First-principles data

Crystal & Symmetry & Case & Theory & Remark & Result \\
\hline
monoclinic ZrO2 & P21/c & Si on Zr's site next to interstitial O, in its lowest form at each charge & DD-r2SCAN & not checked against measurements & lowest eigenvalue of the elastic dipole tensor in charge state 0 (positive for lattice expansion) -8.9 eV; P_2 (q = 0), elastic dipole tensor eigenvalue with P_1 ≤ P_2 ≤ P_3 (positive for expansion) -0.2 eV; P_1 in the 0 charge state (elastic dipole principal values ordered P_1 ≥ P_2 ≥ P_3, positive for dilatation of the crystal) 5.1 eV \\
wurtzite gallium mononitride & P6₃mc, #186 & vacancy on the N sublattice complexed with Ge incorporated on the Ga sublattice, lowest-energy configuration for each charge state & DD-r2SCAN & not checked against measurements & lowest principal elastic dipole moment at charge +1 and E_F = E_v (positive sign: defect expands the lattice) -4.4 eV; middle of the three eigenvalues of the elastic dipole P, charge state q = +1, Fermi level pinned at the VBM, P > 0 for expansion -4.4 eV; largest principal value of the elastic dipole tensor in charge state +1 with the Fermi level at the VBM (positive for lattice expansion) 5.5 eV \\
diamond cubic elemental silicon & Fd3̄m, #227 & O interstitial complexed with substitutional Al, lowest-energy configuration for each charge state & r2SCAN meta-GGA & - & lowest principal elastic dipole moment at charge -1 and E_F = E_v (positive sign: defect expands the lattice) 5.5 eV; middle of the three eigenvalues of the elastic dipole P, charge state q = -1, Fermi level pinned at the VBM, P > 0 for expansion 5.7 eV; largest principal value of the elastic dipole tensor in charge state -1 with the Fermi level at the VBM (positive for lattice expansion) 18.0 eV \\
m-hafnium(IV) oxide & - & native Hf interstitial, lowest-energy configuration for each charge state & HSE06 hybrid DFT & the supercell may bias an open shell's anisotropy; not checked against measurements & lowest principal elastic dipole moment at charge +3 and E_F = E_v (positive sign: defect expands the lattice) 15.5 eV; middle of the three eigenvalues of the elastic dipole P, charge state q = +3, Fermi level pinned at the VBM, P > 0 for expansion 29.2 eV; largest principal value of the elastic dipole tensor in charge state +3 with the Fermi level at the VBM (positive for lattice expansion) 29.5 eV \\
monoclinic gallium sesquioxide & - & Sb incorporated on the Ga sublattice, lowest-energy configuration for each charge state & HSE06 hybrid DFT & not checked against measurements & lowest principal elastic dipole moment at charge +2 and E_F = E_v (positive sign: defect expands the lattice) 4.2 eV; middle of the three eigenvalues of the elastic dipole P, charge state q = +2, Fermi level pinned at the VBM, P > 0 for expansion 7.5 eV; largest principal value of the elastic dipole tensor in charge state +2 with the Fermi level at the VBM (positive for lattice expansion) 7.9 eV \\
rock salt zirconium(III) nitride & - & vacancy on the N sublattice complexed with O incorporated on the N sublattice, ground-state configuration along the migration path & RPBE & a rival form or path lies close; not checked against measurements & algebraically smallest eigenvalue of P_ij, the elastic dipole tensor (positive if the crystal expands) 0.8 eV; intermediate eigenvalue of the elastic dipole tensor (positive for lattice expansion) 1.3 eV; largest principal value of the elastic dipole tensor (positive for lattice expansion) 1.5 eV \\
wurtzite AlN & P63mc & Hf on Al's site, in its lowest form at each charge & DD-r2SCAN & the spin is unsure; not checked against measurements & lowest principal elastic dipole moment at charge -1 and E_F = E_v (positive sign: defect expands the lattice) 4.6 eV; middle of the three eigenvalues of the elastic dipole P, charge state q = -1, Fermi level pinned at the VBM, P > 0 for expansion 21.8 eV; largest principal value of the elastic dipole tensor in charge state -1 with the Fermi level at the VBM (positive for lattice expansion) 21.9 eV \\
α-quartz silicon(IV) oxide & P3₂21, #154 & B incorporated on the Si sublattice complexed with B incorporated on the Si sublattice, lowest-energy configuration for each charge state & DD-r2SCAN & the supercell may bias an open shell's anisotropy; not checked against measurements & lowest principal elastic dipole moment at charge -1 and E_F = E_v (positive sign: defect expands the lattice) -7.9 eV; middle of the three eigenvalues of the elastic dipole P, charge state q = -1, Fermi level pinned at the VBM, P > 0 for expansion -6.6 eV; largest principal value of the elastic dipole tensor in charge state -1 with the Fermi level at the VBM (positive for lattice expansion) -3.5 eV \\
ordered Hf₀.₅Zr₀.₅O₂ & Pc, #7 & H interstitial complexed with Mg incorporated on the Hf sublattice, ordered alloy, ground-state structure in each charge state & DD-r2SCAN & the pair may not be bound; not checked against measurements & lowest principal elastic dipole moment at charge -3 and E_F = E_v (positive sign: defect expands the lattice) -0.7 eV; middle of the three eigenvalues of the elastic dipole P, charge state q = -3, Fermi level pinned at the VBM, P > 0 for expansion 12.7 eV; largest principal value of the elastic dipole tensor in charge state -3 with the Fermi level at the VBM (positive for lattice expansion) 15.9 eV \\
4H-carborundum & - & P incorporated on the Si sublattice complexed with F incorporated on the C sublattice, lowest-energy configuration for each charge state & DD-r2SCAN & not checked against measurements & lowest principal elastic dipole moment at charge +1 and E_F = E_v (positive sign: defect expands the lattice) -0.4 eV; middle of the three eigenvalues of the elastic dipole P, charge state q = +1, Fermi level pinned at the VBM, P > 0 for expansion 9.0 eV; largest principal value of the elastic dipole tensor in charge state +1 with the Fermi level at the VBM (positive for lattice expansion) 16.2 eV \\
diamond (carbon) & - & N interstitial, ground-state configuration along the migration path & HSE06 hybrid DFT & the same calculation in r2SCAN missed its lab check & lowest eigenvalue of the elastic dipole tensor in charge state 0 (positive for lattice expansion) 11.8 eV; P_2 (q = 0), elastic dipole tensor eigenvalue with P_1 ≤ P_2 ≤ P_3 (positive for expansion) 13.8 eV; P_1 in the 0 charge state (elastic dipole principal values ordered P_1 ≥ P_2 ≥ P_3, positive for dilatation of the crystal) 59.7 eV \\
β-trisilicon tetranitride & P6₃/m, #176 & As incorporated on the Si sublattice, lowest-energy configuration for each charge state & r2SCAN meta-GGA & not checked against measurements & lowest principal elastic dipole moment at charge -3 and E_F = E_v (positive sign: defect expands the lattice) 9.8 eV; middle of the three eigenvalues of the elastic dipole P, charge state q = -3, Fermi level pinned at the VBM, P > 0 for expansion 15.6 eV; largest principal value of the elastic dipole tensor in charge state -3 with the Fermi level at the VBM (positive for lattice expansion) 20.7 eV \\
corundum (aluminum(III) oxide) & - & Y incorporated on the Al sublattice, lowest-energy configuration for each charge state & HSEsol & not checked against measurements & lowest eigenvalue of the elastic dipole tensor in charge state 0 (positive for lattice expansion) 13.7 eV; P_2 (q = 0), elastic dipole tensor eigenvalue with P_1 ≤ P_2 ≤ P_3 (positive for expansion) 24.9 eV; P_1 in the 0 charge state (elastic dipole principal values ordered P_1 ≥ P_2 ≥ P_3, positive for dilatation of the crystal) 24.9 eV \\
bixbyite In2O3 & Ia-3 & Sc on In's site, in its lowest form at each charge & r2SCAN meta-GGA & not checked against measurements & lowest eigenvalue of the elastic dipole tensor in charge state 0 (positive for lattice expansion) -3.3 eV; P_2 (q = 0), elastic dipole tensor eigenvalue with P_1 ≤ P_2 ≤ P_3 (positive for expansion) -2.9 eV; P_1 in the 0 charge state (elastic dipole principal values ordered P_1 ≥ P_2 ≥ P_3, positive for dilatation of the crystal) -2.7 eV \\
CuAu-I ordered In₀.₅Ga₀.₅As & P4̄m2, #115 & Ge interstitial, ordered alloy, lowest-energy configuration along the migration path & HSE06 hybrid DFT & a rival form or path lies close; not checked against measurements & lowest principal elastic dipole moment at charge +2 and E_F = E_v (positive sign: defect expands the lattice) 8.9 eV; middle of the three eigenvalues of the elastic dipole P, charge state q = +2, Fermi level pinned at the VBM, P > 0 for expansion 13.3 eV; largest principal value of the elastic dipole tensor in charge state +2 with the Fermi level at the VBM (positive for lattice expansion) 13.3 eV \\
rutile tin(IV) oxide & P4₂/mnm, #136 & Zn incorporated on the Sn sublattice, lowest-energy configuration for each charge state & HSEsol & not checked against measurements & lowest principal elastic dipole moment at charge -2 and E_F = E_v (positive sign: defect expands the lattice) 1.5 eV; middle of the three eigenvalues of the elastic dipole P, charge state q = -2, Fermi level pinned at the VBM, P > 0 for expansion 1.7 eV; largest principal value of the elastic dipole tensor in charge state -2 with the Fermi level at the VBM (positive for lattice expansion) 5.5 eV \\
C54 TiSi2 & Fddd & interstitial F, in the lowest form on its migration path & r2SCAN meta-GGA & a rival form or path lies close; not checked against measurements & algebraically smallest eigenvalue of P_ij, the elastic dipole tensor (positive if the crystal expands) 10.5 eV; intermediate eigenvalue of the elastic dipole tensor (positive for lattice expansion) 11.2 eV; largest principal value of the elastic dipole tensor (positive for lattice expansion) 19.3 eV \\
InGaZnO4 & P2/m & Zn on Ga's site next to Zn on Ga's site, with its cations ordered, in its lowest form at each charge & HSEsol & the supercell may bias an open shell's anisotropy; not checked against measurements & lowest principal elastic dipole moment at charge -1 and E_F = E_v (positive sign: defect expands the lattice) 2.8 eV; middle of the three eigenvalues of the elastic dipole P, charge state q = -1, Fermi level pinned at the VBM, P > 0 for expansion 5.5 eV; largest principal value of the elastic dipole tensor in charge state -1 with the Fermi level at the VBM (positive for lattice expansion) 9.8 eV \\